First-principles data

* IrNi2Cu2 [I4/mmm]: PET-OMat-S (machine-learned potential) volume 12.1 Å³/atom